Calculated properties

formula  symmetry  method  D_calc [g/cm^3]  atomization energy per atom [eV per atom]
SrCaTi2O6  No. 146  r2SCAN  4.55  6.46